Computed values

| crystal | case | method | remark | reaction energy of the ligand's uptake [eV] |
|---|---|---|---|---|
| GaN(0001) with 0.75 ML Cl (relative to top-layer Ga) | reaction Ga* + Cl* + CF3COOH(g) → Ga(CF3COO)* + HCl(g) at a top Ga atom (originally bonded to 3 N and 2 Cl), 1.05 nm^2 surface supercell | HSE06-D3(BJ)//r2SCAN+rVV10 | not checked against measurements; the polar slab has an unscreened field | -0.51 |